compound	case	theory	remark	conduction-band offset from the electrode Fermi level (P away from the interface) [eV]	electron Schottky barrier height with polarization pointing toward the interface [eV]	p-type SBH (polarization away from the interface) [eV]	hole Schottky barrier height with polarization pointing toward the interface [eV]
a shorted capacitor of polar (Pca21) Hf0.5Zr0.5O2 (001) between Mo(110) electrodes	8 cation planes thick, ordered alloy, bcc Mo strained to fit the film, abrupt single-domain model, polarization counted from cubic fluorite, with Nb in place of all the outermost cations and 1/2 O added for each outermost cation at its top interface, polarized toward the top interface	TASK on r2SCAN+rVV10 geometries	the same calculation in HSE06 missed its lab check	1.99	2.01	3.34	3.32
wurtzite Al$_{0.67}$Sc$_{0.33}$N(0001) film sandwiched between Nb-terminated NbN(111) electrodes under short-circuit conditions	8 cation planes in the film, cation-ordered with zigzag chains of the minority species, lattice mismatch taken up by straining the rock-salt NbN, sharp-interface monodomain model	RPBE on r2SCAN+rVV10 geometries	the same calculation in HSE06 missed its lab check; the electrode is strained by up to 5.0%; a band edge may be pinned at the Fermi level	0.85	0.27	1.92	2.50
wurtzite Al$_{0.67}$Sc$_{0.33}$N(0001) film sandwiched between N-terminated TiN(111) electrodes under short-circuit conditions	8 cation planes in the film, cation-ordered with zigzag chains of the minority species, lattice mismatch taken up by straining the rock-salt TiN, sharp-interface monodomain model	RPBE on r2SCAN+rVV10 geometries	the same calculation in HSE06 missed its lab check; the electrode is strained by up to 5.6%	2.24	2.25	0.69	0.69
shorted FeCAP made of (001)-oriented Pca21 Hf$_{0.5}$Zr$_{0.5}$O$_{2}$ and (111)-oriented, titanium-terminated TiN electrodes	single-domain ordered alloy with 8 cation layers, abrupt contacts to rock-salt TiN strained to the film's lattice, zero of polarization at cubic fluorite, polarized away from the top contact, where 1/2 N is added per outermost cation	HSE06 band edges on the r2SCAN+rVV10 line-up	this method missed its lab check; the film became distorted at an interface	1.54	0.91	4.19	4.83